When a vacancy–O defect pair (V_Si–O_N) in β-Si3N4 (charge -3, on the N site with 3 Si at 1.73 Å, atom: N with 2 Si at 1.61 to 1.62 Å, 1.9 Å from the defect) is calculated with PBEsol ΔSCF on r2SCAN geometries (remark: such values missed their lab check), the N 1s binding energy shift with respect to the corresponding site in the pristine bulk is -3.95 eV and the N 1s binding energy minus its site-averaged value in the defect-free lattice is -3.86 eV.
When an N atom (in C2H6NSi; bonded to 2 C and Si; accepting an H bond from O) of the adsorbed product of the step O-SiH(NMe2)2* → O-SiH(NMeCH2)* + HNMe2 (earlier: SiH(NMe2)3 binds at O-H and loses NMe2 as HNMe2) on low-cristobalite SiO2 (101) facet terminated by single silanols at 4.9/nm² (areal coverage of 0.61 per square nanometer) is calculated with r2SCAN ΔSCF on r2SCAN+rVV10 geometries (remark: not checked against measurements; the product may have lower forms), the N 1s core-level shift relative to N bonded to 2 C and Si in gas-phase SiH(NMe2)3 is 0.67 eV, the initial-state component of the N 1s chemical shift with respect to N with one Si and 2 C neighbours in tris(dimethylamino)silane vapour is 1.41 eV and the final-state (screening) part of the N 1s shift (relative to N bonded to 2 C and Si in gaseous SiH(NMe2)3) is -0.74 eV.